Simulation summary

- HCOOH* → HCOO* + H* on Ru(0001) precovered with 2.9 PF3/nm², 1.02 nm² cell: RPBE//rev-vdW-DF2 (remark: any barrier to entering the layer is left out) apparent activation barrier, referenced to the gas-phase reactant 0.26 eV
- ordered Hf0.5Zr0.5O2 (Pc), Al replacing Hf next to La replacing Zr, polar orthorhombic phase, Hf and Zr in alternate (001) planes, charge -2, atom: Zr with 7 O at 1.99 to 2.32 Å, 3.8 Å from the defect: r²SCAN ΔSCF (remark: such values missed their lab check, which had only other elements) ΔBE(Zr 3d) vs. defect-free bulk -0.57 eV, Zr 3d initial-state CLS vs. defect-free bulk -0.57 eV, screening contribution to the Zr 3d binding-energy shift with respect to the pristine crystal 0.00 eV
- the reaction HCOOH* → COOH* + H* on Mo(110) precovered with 2.7 N(CH3)2 per nm², 1.12 nm² cell: rev-vdW-DF2 (remark: not checked against measurements) energy of reaction with all species adsorbed separately -0.68 eV
- beta-gallia, S replacing O next to Zn replacing Ga, charge 0, spin 1/2, on the Ga site with 4 O at a mean 1.84 Å and the O site with 3 Ga at a mean 1.91 Å, about Cs symmetry, nucleus: O with 3 Ga at 1.84 to 1.95 Å, 2.89 Å from the atom with the most spin, mean of 2 alike: DD-PBE0 on HSE06 geometries (remark: this charge is never the stable one) isotropic part of the ¹⁷O hyperfine tensor -13.9 MHz, A_dip(¹⁷O) (A∥ = A_iso + 2A_dip) -7.08 MHz, ¹⁷O quadrupole coupling constant 5.25 MHz, atomic spin population (Voronoi partitioning) 0.041 electrons
- fluorinated anatase TiO2(101), with 5.2 terminal F and 5.2 bridging F per nm², recoil ejection of TiF from the surface, kick along the outward normal to the group TiF as a whole with ligands that it shared with its neighbours, which has 5 Ti-O and 1 F-Ti bonds to the surface and whose Ti lies 2.80 Å below the highest atom, 1.16 nm² cell at 0 K: RPBE on r²SCAN geometries (remark: not checked against measurements) unrelaxed removal energy of neutral TiF (all atoms fixed) 16.34 eV
- adsorbate-free monoclinic HfO2(-111), band of the Si-O stretch of O bonded to two Hf and Si (mixed with the skeletal bend at Si bonded to three C and O; one mode per cell) at the reacting site after the step SiMe3Cl → SiMe3* + Cl*, 1.3 nm² cell: rev-vdW-DF2 (remark: such values missed their lab check in r2SCAN+rVV10; the product may have lower forms) wave number (harmonic) 847 1/cm
- H loss from Si2H6* to give SiH3SiH2* and H* on the Si-terminated (10-12) facet of TaSi2 already carrying 9.2 Cl adatoms per nm², 1.53 nm² cell: harmonic transition-state theory on rev-vdW-DF2 (remark: this method missed its lab check on clean surfaces' barriers; the surface itself rearranges; the layer rearranges into a lower form than its reference; it may split as it lands; the layer has a lower arrangement that the search missed; counts from the reactant's rearranged layer; the top may be too high, as its layer is in a higher form than the reactant's; may include a further rebuilding of the surface; the layer is metastable; no saddle was found on the path) log10 of the rate constant of the forward reaction in s⁻¹ at 200 °C -5.9, log10 of the rate constant of the forward reaction in s⁻¹ at 300 °C -3.1, log10 of the rate constant of the forward reaction in s⁻¹ at 400 °C -1.1
- amorphous gallium-zinc oxide (1:2 Ga:Zn), O atom (bonded to 2 Ga and 1 Zn; 3.85 Å from the defect) at an O vacancy with one H 2.6 Å away (charge -1; as H on metal; the missing O was bonded to 4 Zn; the metals nearest to the vacant site are Zn at 1.5 Å, Zn at 1.6 Å, Zn at 1.8 Å, Zn at 2.1 Å and Zn at 3.5 Å): LAK on r²SCAN geometries (remark: such values missed their lab check; a learned potential made the glass; metals trap two of the electrons, and in HSE06 such forms are almost never as stable as charge +1) nuclear quadrupole coupling constant C_Q of ¹⁷O 4.77 MHz
- the reaction AlH(CH3)I* → Al(CH3)I* + H* on Al/Cu-terminated η2-CuAl(001) (axes b < c < a): harmonic transition-state theory on rev-vdW-DF2 (remark: this method missed its lab check on barriers; no saddle was found on the path) log10 of the rate constant of the forward reaction in s⁻¹ at 200 °C 8.1, log10 of the rate constant of the forward reaction in s⁻¹ at 300 °C 9.2, log10 of the rate constant of the forward reaction in s⁻¹ at 400 °C 10.0, log10 of the site-normalized backward rate constant in s⁻¹ at unit coverages, 300 °C 11.3, log10 γ at 300 °C, γ = reaction probability per gas-surface collision 0.0
- w-aluminum nitride, Ta replacing Al, charge +1, spin 1/2, about Cs symmetry, nucleus: N with 3 Al at 1.91 Å and 1 Ta at 2.08 Å, 2.08 Å from the atom with the most spin: r²SCAN on HSE06 geometries ¹⁴N nuclear quadrupole coupling constant -0.49 MHz, atomic spin population (Voronoi partitioning) 0.060 electrons
- N2O adsorbed on Ir(111) already carrying 7.8 Cl adatoms per square nanometre, 1.03 nm² cell: rev-vdW-DF2 (remark: the search may have missed a lower arrangement of the layer; a rough estimate, and no saddle) penetration barrier through the adlayer, relative to the gas-phase molecule 0.17 eV
- O interstitial in amorphous In-Ga-Zn-O (In:Ga:Zn = 3:2:1), at a site where it rests at charge 0 as a peroxide ion, with O bonded to Ga at 1.89 Å, Ga at 2.06 Å, and O bonded to Ga at 2.08 Å, In at 2.15 Å, In at 2.34 Å, Fermi level at the conduction band minimum, against ½O2: DD-PBE0 (remark: a learned potential made the glass; not checked against measurements, and a related check on crystals missed; one site in one model) E^f (q = -2) -1.62 eV
- clean (0001) surface of β-Si3N4, surface Si atom (bonded to 3 N, and to C of the adsorbate; 0.3 Å below the adsorbate-free surface's top heavy atom) beside reacted Mo(CO)6 (split into C5MoO5 (on N and Si) and CO (on N and Si)), coverage 0.67 per nm²: HSE06 ΔSCF on r²SCAN+rVV10 geometries (remark: its lab check passed, but had no case like this; the surface is metastable, as it has a lower form; other products may be lower) Si 2p3/2 BE (vs. E_vac of the adsorbate-free surface, one-point calibration to experiment) 107.27 eV, ΔBE(Si 2p3/2) vs. the substrate peak 0.46 eV
- adsorbate-free Rh (111) facet, surface Rh atom (bonded to 9 Rh, and to 2 C of the adsorbate; level with the adsorbate-free surface's top heavy atom; one of 3 alike) beside the adsorbed product of the step C5H5* → C5H4* + H* (earlier: Cp is adsorbed alone), coverage 1.01 per nm²: r²SCAN ΔSCF on r²SCAN+rVV10 geometries (remark: its lab check passed, but had no case like this; the product may have lower forms) Rh 3d5/2 BE (vs. E_F, one-point calibration to experiment) 307.20 eV, ΔBE(Rh 3d5/2) vs. the substrate peak -0.02 eV, Rh 3d5/2 BE shift from the substrate line (initial-state part only) -0.25 eV, screening component of the substrate-referenced rhodium 3d5/2 binding-energy shift 0.23 eV
- alpha-quartz SiO2 (P3221), B on Si's site next to N on O's site, in its lowest form at each charge: DFT (r2SCAN) (remark: the spin is unsure; not checked against measurements) defect relaxation volume for q = 0 -7.3 Å3
- amorphous Y2Si2O7, reaction Y-O + NH3 → Y-NH2 + H-O of one molecule with one Y-O bond, at one 2.26 Å bond picked for a low transition state and for a low product, with the attacked Y bonded to 8 O, and the leaving O to 1 Si and 2 Y at angles of 98° and 141° to the bond: rev-vdW-DF2 on r²SCAN+rVV10 geometries (remark: barely checked against measurements; a learned potential made the glass; other bonds change too; probably about 0.2 eV too low, to judge by coupled cluster on molecules; the search is unsure in glasses with a metal; the attacked bond doesn't fully break) saddle-point energy (isolated molecule + pristine glass taken as zero) 0.15 eV, transition-state energy above the molecule's lowest state beside the bond 0.75 eV
- α-gallium(III) nitride, Ca replacing Ga next to S replacing N, charge +1, spin 1/2, about Cs symmetry, nucleus: N with 4 Ga at 1.92 to 1.96 Å, 2.86 Å from the atom with the most spin, mean of 2 alike: DD-PBE0 on HSE06 geometries a_iso(¹⁴N) 3.62 MHz, dipolar hyperfine coupling T of ¹⁴N (A∥ = A_iso + 2T) 3.59 MHz, ¹⁴N nuclear quadrupole coupling constant 0.23 MHz, atomic spin population (Voronoi partitioning) 0.064 electrons
- H-passivated Ge(110) (one H per top Ge atom) in which 0.7 H/nm² have been swapped for Br, 1.36 nm² cell: HSE06//r²SCAN+rVV10 (remark: r2SCAN+rVV10 missed its lab check on level shifts) change in vacuum level on surface modification, aligned to the potential in the slab interior 0.25 eV
- reaction Hf(CH3O)(MeCp)2(CH3)(NH3)* → Hf(CH3O)(MeCp)2(NH3)* + CH3* on Hf/N-terminated HfN(100): rev-vdW-DF2 (remark: this method puts whole depositions too far uphill) energy of reaction with all species adsorbed separately 0.29 eV
- the reaction cyclo[C(CH3)(SiI2)CHCHCHCH]* → cyclo[C(CH3)(SiI)CHCHCHCH]* + I* on Si-terminated HfSi(210) (axes b < c < a): harmonic transition-state theory on RPBE//rev-vdW-DF2 log10 of the rate constant of the forward reaction in s⁻¹ at 200 °C 13.0, log10 of the rate constant of the forward reaction in s⁻¹ at 300 °C 13.1, log10 of the rate constant of the forward reaction in s⁻¹ at 400 °C 13.1, log10 of the site-normalized backward rate constant in s⁻¹ at unit coverages, 300 °C 5.8
- gas-phase electron-impact dissociation of the THF adduct YCl3(THF) into the ion pair YCl2(THF)⁺/Cl⁻, thf: tetrahydrofuran: ωB97M-V//ωB97X-D3(BJ) (remark: not checked against measurements) thermodynamic threshold (T = 0 K) 7.34 eV
- 4H-silicon carbide (P6_3mc), Mg replacing Si next to vanadium replacing Si, 4H polytype, charge -1, on the Si site with 4 C at 1.88 to 1.89 Å and the Si site with 4 C at 1.89 to 1.90 Å: DFT (r2SCAN) net atomic charge from Bader analysis for one C atom 1.2 Å from the center of the defect -2.15 e, net atomic charge from Bader analysis for one C atom 2.1 Å from the center of the defect -2.40 e, C Bader charge (mean of 2 atoms, 2.6 Å from defect centre) -2.76 e, Si Bader charge (mean of 2 atoms, 2.7 Å from defect centre) 2.74 e, C Bader charge (mean of 2 atoms, 3.1 Å from defect centre) -2.38 e, net atomic charge from Bader analysis for one C atom 3.5 Å from the center of the defect -2.74 e
- ZB gallium(III) arsenide, Au replacing Ga, in its lowest form at each charge: DFT (r2SCAN) (remark: the spin is unsure) (-1/0) acceptor level above the valence band 0.28 eV, rate of change with pressure of E_T − E_V for the (0/-1) level 1 meV/GPa, pressure coefficient of the depth of the (0/-1) charge transition level below the conduction band edge 109 meV/GPa; vs experimental value: GaAs (F-43m): defect level above the valence band 0.397 eV (for Au, acceptor, substitutional, DLTS)
- hexagonal lanthanum(III) oxide, F replacing O next to Ge replacing La, in its lowest form at each charge: DD-r²SCAN (remark: not checked against measurements) V_rel (q = +2, E_F = VBM) 0.7 Å3, relaxation volume at charge +2, Fermi level at the bottom of the conduction band 1.7 Å3, slope of defect formation energy vs. (001) biaxial tensile strain, charge state +2, Fermi level at VBM 221 meV/%, rate of change of the formation energy with uniaxial-stress tensile strain along [100], q = +2, Fermi energy at the valence band edge, lowest value over orientations 11 meV/%, maximum strain derivative of the defect formation energy over orientations, uniaxial tension along [100], charge state +2, Fermi level at the VBM 58 meV/%